Calculated properties

Within r²SCAN, diffusion of the pair of substitutional Zn and a vacancy on Al sites along the Σ5 (210)[001] symmetric tilt grain boundary in L12 Al3Sc (remark: not checked against measurements) is found to have a defect segregation energy with respect to bulk Al$_3$Sc (negative = bound) of -1.18 eV.
Hydrogen in an interstitial position in ordered Mg$_{0.5}$Zn$_{0.5}$Se (P$\bar{4}$m2, No. 115) (ordered compound, μ$_i$ set to the pure elements) was studied in HSE (remark: a lower state may be missing; not checked against measurements), where its defect formation energy with E$_F$ halfway between the VBM and CBM equals 1.17 eV, its preferred defect charge q with the electron chemical potential at mid-gap equals 1 e, its E$_{form}$ at the VBM (q = +1) equals -0.30 eV and its E$_{form}$ at the VBM (q = -1) equals 3.40 eV.
Within ωB97X-D3(BJ), the gas-phase reaction Ta(CH$_3$)$_3$Cl$_2$ + HI → Ta(CH$_3$)$_3$ClI + HCl is found to have a ΔS‡(298 K, 1 bar) relative to separated reactants on the singlet surface of -159.7 J/(mol K) and a ΔZPE‡ (singlet, relative to separated reactants) of 4.1 kJ/mol.
gaseous GaCl2(OH2) (name: aquadichlorogallium) was studied in binary-encounter-Bethe (BEB) theory on G0W0 levels//ωB97X-D3(BJ) (remark: not checked against measurements), where its electron-impact ionisation rate coefficient for Maxwellian electrons at kT = 2 eV equals 3.7e-16 m³/s, its electron-impact ionisation rate coefficient for Maxwellian electrons at kT = 3 eV equals 2.9e-15 m³/s, its electron-impact ionisation rate coefficient for Maxwellian electrons at kT = 5 eV equals 1.8e-14 m³/s and its electron-impact ionisation rate coefficient for Maxwellian electrons at kT = 10 eV equals 9.1e-14 m³/s.